When Mg₁₅GeSe₈S₈ in Fmm2 is calculated with r2SCANh, the calculated band-gap energy (incl. SOC) is 2.51 eV, the mass density is 2.80 g/cc and the energy above the convex hull of competing phases is 65 meV/atom. When As2Te2Se in R-3m is calculated with r2SCAN+rVV10, the vacuum level offset ΔE_vac between the two sides of an isolated layer is 0.00 eV. We ran the study of a molecule's splitting in DFT (r2SCAN, on a path from the gas that only a learned potential relaxed) on a ZrZn(100) slab in Pm3̄m (remark: on the Zr side of (100)) and found that its energy barrier for dissociating gaseous H₂ on the surface (r²SCAN) is 0 eV. When interstitial F (Fᵢ) in InSiAs in Imm2 is calculated with r2SCAN+rVV10, against HSE06's band edges, the donor ionisation energy (EC − ED) is 0.69 eV, the defect acceptor level above the valence band edge is 0.48 eV and the deepest defect level measured from the nearest band edge is 0.48 eV.